Calculated properties

Cd2AsCl2 (space group P21/c), F on Cl's site, site 4e at 0.24 0.53 0.69, in the growth that favours it most / r2SCAN+rVV10 with HSE06 band edges (remark: further charges may be stable) / formation energy with Fermi level in mid gap: 0.37 eV
cubic KY<sub>3</sub>F<sub>10</sub>, Mg-for-Y substitution (Mg<sub>Y</sub>), in the growth that favours it most / r2SCAN with HSE06 band edges / formation energy with Fermi level in mid gap: -0.46 eV